Cd₃HgZn₂Se₆ (Cm) by DFT (LDA) (remark: doubtful: it includes the strain energy of another functional's geometry) -> mixing enthalpy with respect to P3m1 Hg₂ZnSe₃ and P3m1 Cd₂ZnSe₃ 1.045 meV/atom